Formula  Space group  Case  Theory  Remark  Result
α-cristobalite SiO2(101) slab with 4.9 Si-bound CH3 per nm² of surface  -  N atom (in N2O; bonded to N, and to C of the surface) of reacted N2O (turned into CH3N2O (with CH3 from the slab, on Si)), adsorbate coverage of 0.61 per nm²  r2SCAN ΔSCF on r2SCAN+rVV10 geometries  not checked against measurements; other products may be lower; less sure, as electrons probably drifted into a level that the hole pulls down  core-level N 1s binding-energy shift (relative to N bonded to N in gaseous N2O) -2.82 eV; final-state (screening) part of the N 1s shift (relative to N bonded to N in gaseous N2O) -2.06 eV
β-Si3N4  P63/m  P on Si's site next to interstitial O, charge -1, atom: N with 1 P at 1.69 Å and 2 Si at 1.76 to 1.77 Å, 1.7 Å from the defect  r2SCAN ΔSCF  such values missed their lab check  core-level N 1s binding-energy shift (relative to the same site in the perfect crystal) 0.09 eV; core-level N 1s binding-energy shift (relative to the mean over N's sites in the perfect crystal) 0.19 eV; initial-state part of the N 1s shift (relative to the same site in the perfect crystal) 0.15 eV; final-state (screening) part of the N 1s shift (relative to the same site in the perfect crystal) -0.06 eV
HfO2(-111) (monoclinic, hydroxylated, 2.3 terminal OH nm⁻² + 2.3 bridging OH nm⁻²)  -  N atom (bonded to H and 2 C) of intact adsorbed imidazole, adsorbate coverage of 0.76 per nm²  r2SCAN ΔSCF on r2SCAN+rVV10 geometries  not checked against measurements  core-level N 1s binding-energy shift (relative to N bonded to H and 2 C in gaseous imidazole) 0.35 eV; initial-state part of the N 1s shift (relative to N bonded to H and 2 C in gaseous imidazole) 1.52 eV; final-state (screening) part of the N 1s shift (relative to N bonded to H and 2 C in gaseous imidazole) -1.17 eV